Within PBEsol, the (10-10) MnNiSe2 surface [#164] (6.3 Å film) is found to have a density of states within about 0.2 eV of the Fermi level of 0.508 states/eV per atom, a spin polarisation near the Fermi level of 13.39 % and a largest spin moment on one atom of 3.555 μB.
The (311) surface of Ni2B [Fm-3m] (8.7 Å film) was studied in PBEsol, where its density of states within about 0.2 eV of the Fermi level equals 0.429 states/eV per atom.
Within PBEsol, a (001)-oriented film of Ta5Mo2 (about 14 Å thick ({310} on the underlying cubic axes), with Nb for the outermost Ta) is found to have a density of states within about 0.2 eV of the Fermi level of 0.900 states/eV per atom.
YbCeSe3 [Cmcm] was studied in BEEF-vdW, where its density of states within about 0.2 eV of the Fermi level equals 2.273 states/eV per atom.
Within HSE06, PtGaSi [#129] is found to have a density of states within about 0.2 eV of the Fermi level of 0.324 states/eV per atom.
Within r2SCAN, a (11-20)-oriented film of CuO2Br (about 9 Å thick (on the ordered crystal's own axes), with Ni for the outermost Cu) is found to have a density of states within about 0.2 eV of the Fermi level of 0.498 states/eV per atom, a spin polarisation near the Fermi level of -6.01 % and a largest spin moment on one atom of 1.251 μB.
the (100) Pd5Ag2 surface [#15] (12.3 Å film) was studied in r2SCAN+rVV10, where its density of states within about 0.2 eV of the Fermi level equals 1.375 states/eV per atom.
Within LDA, In2GeSTe2 [#107] is found to have a density of states within about 0.2 eV of the Fermi level of 0.471 states/eV per atom.
Within HSE06, the (001) surface of Co6Cu [C2/m] (22.0 Å film) is found to have a density of states within about 0.2 eV of the Fermi level of 0.258 states/eV per atom, a spin polarisation near the Fermi level of -20.94 % and a largest spin moment on one atom of 2.178 μB.
Within HISS, the (110) surface of Y2ZnAl [Fm-3m] (10.0 Å film) is found to have a density of states within about 0.2 eV of the Fermi level of 0.665 states/eV per atom.
Within r2SCAN, Hf2B3 [Cmcm] is found to have a density of states within about 0.2 eV of the Fermi level of 0.266 states/eV per atom.
Within r2SCAN+SOC, the (11-20) Sc2InS surface [#160] (5.3 Å film) is found to have a density of states within about 0.2 eV of the Fermi level of 0.751 states/eV per atom.
Cr4AuGaC2 [#187] was studied in HSE06, where its density of states within about 0.2 eV of the Fermi level equals 0.572 states/eV per atom.
The (110) surface of Nb2VMo [Fm-3m] (8.9 Å film) was studied in HSE06, where its density of states within about 0.2 eV of the Fermi level equals 0.815 states/eV per atom.
Within MS-B86bl, the (101) Ir8Pt surface [#139] (13.9 Å film) is found to have a density of states within about 0.2 eV of the Fermi level of 1.143 states/eV per atom.
Within r2SCAN, the (100) Zr2ZnIn surface [#139] (10.8 Å film) is found to have a density of states within about 0.2 eV of the Fermi level of 0.955 states/eV per atom.
Within HSE03, Ca2PtAu [#123] (remark: doubtful) is found to have a density of states within about 0.2 eV of the Fermi level of 0.335 states/eV per atom.
Within PBEsol, MgY2Ga2 [#127] is found to have a density of states within about 0.2 eV of the Fermi level of 0.709 states/eV per atom.
the (11-20) Y3C2 surface [#166] (7.2 Å film) was studied in r2SCAN+SOC, where its density of states within about 0.2 eV of the Fermi level equals 0.341 states/eV per atom.
Within HSE06, the (100) ScZn2Ga2 surface [#139] (7.8 Å film) (remark: doubtful) is found to have a density of states within about 0.2 eV of the Fermi level of 0.407 states/eV per atom.
Within PBEsol, the (110) Ti4RhPd surface [#123] (8.6 Å film) is found to have a density of states within about 0.2 eV of the Fermi level of 1.279 states/eV per atom.
The (001) surface of NiBiSe [P213] (9.2 Å film) was studied in r2SCAN+rVV10, where its density of states within about 0.2 eV of the Fermi level equals 0.503 states/eV per atom.
The (101) surface of Sc6C2Bi3 [I4/mmm] (4.3 Å film) was studied in r2SCAN+SOC, where its density of states within about 0.2 eV of the Fermi level equals 0.860 states/eV per atom.
CaCu2Al [#160] was studied in MS-PBEl, where its density of states within about 0.2 eV of the Fermi level equals 0.463 states/eV per atom and its mean Fermi velocity equals 6.382 10⁵ m/s.
Zn2Ga3Al3 [Immm] was studied in PBEsol (remark: doubtful), where its density of states within about 0.2 eV of the Fermi level equals 0.329 states/eV per atom.
Within PBEsol, the (10-10) CaAuAl surface [#189] (12.3 Å film) is found to have a density of states within about 0.2 eV of the Fermi level of 0.565 states/eV per atom.
Within r2SCAN, the (010) Ir3B2 surface [#43] (12.0 Å film) is found to have a density of states within about 0.2 eV of the Fermi level of 0.554 states/eV per atom.
the (11-20) SrRhZnIn surface [#160] (6.6 Å film) was studied in r2SCAN, where its density of states within about 0.2 eV of the Fermi level equals 0.611 states/eV per atom.
the (110) TaMn2Ge surface [#225] (8.3 Å film) was studied in r2SCAN, where its density of states within about 0.2 eV of the Fermi level equals 0.506 states/eV per atom, its spin polarisation near the Fermi level equals -4.08 % and its largest spin moment on one atom equals 3.663 μB.
Within r2SCAN+SOC, the (10-10) La4AgZn2Al surface [#166] (4.6 Å film) is found to have a density of states within about 0.2 eV of the Fermi level of 1.147 states/eV per atom.
Within PBEsol, the (110) Cr8Ru surface [#139] (6.0 Å film) (remark: doubtful) is found to have a density of states within about 0.2 eV of the Fermi level of 1.166 states/eV per atom and a largest spin moment on one atom of 1.492 μB.
Within r2SCAN+SOC, the (010) Ca3YHf2As6 surface [#12] (17.8 Å film) is found to have a density of states within about 0.2 eV of the Fermi level of 0.337 states/eV per atom.